First-principles data

At the HSE06+D3 level, Ba2Sr2Cu2MgScO5TeSeF in Pmma shows a calculated minimum direct band gap of 2.82 eV, a calculated band gap in the presence of spin-orbit coupling of 2.67 eV, a crystallographic density Dx of 5.99 g/cm³ and an energy above the lowest-energy combination of other phases of 48 meV per atom.
According to hybrid DFT (HSE06), ordered In0.5Ga0.5As in I-42d has a calculated minimum direct band gap of 0.86 eV. Measurements on In0.5Ga0.5As (alloy, F-43m) find a band gap of 0.72 eV (polycrystal, 300 K, direct, n = 5e16 to 2.5e18 cm-3, photoconductivity).
At the hybrid DFT (HSE06) level, the scandium niobium oxide ScNb3O6 in P6322 shows a calculated minimum direct band gap of 1.91 eV and a calculated band gap in the presence of spin-orbit coupling of 1.86 eV.
According to hybrid DFT (HSE06), Bi2W4Se5S3Br3Cl3 in P3 has a calculated minimum direct band gap of 1.91 eV.
At the hybrid DFT (HSE06) level, CsGdO2 in R-3m shows a calculated minimum direct band gap of 4.03 eV, a calculated band gap in the presence of spin-orbit coupling of 3.93 eV, a crystallographic density Dx of 6.99 g/cm³ and an energy above the lowest-energy combination of other phases of -27 meV per atom.
At the hybrid DFT (HSE06) level, Li6MgTe4 in Cmcm shows a calculated minimum direct band gap of 3.24 eV.
According to HSEsol, Li5Ga4Al11O10N10 in Pmc21 has a calculated minimum direct band gap of 5.05 eV, a calculated band gap in the presence of spin-orbit coupling of 5.05 eV, a crystallographic density Dx of 3.69 g/cm³ and an energy above the lowest-energy combination of other phases of 53 meV per atom.
At the hybrid DFT (HSE06) level, KNaBiS2 in P-1 shows a calculated minimum direct band gap of 1.93 eV.